According to r2SCAN, NiCr$_{4}$V$_{5}$ (space group P4/mmm) has a volume of 12 Å³/atom. According to PBEsol, Bi$_{8}$S$_{9}$O$_{3}$ (space group P1) (remark: doubtful: the cell and its end members may not have kept one structure) has an energy of mixing from Bi2O3 and Bi2S3 in the P31c structure of 18.44 meV/atom.